{"compound": "CrNi5", "space_group": "Cmmm", "method": "optB88-vdW", "density of states within about 0.2 eV of the Fermi level [states/eV per atom]": 1.566, "spin polarisation near the Fermi level [%]": 32.90, "largest spin moment on one atom [μB]": 1.722}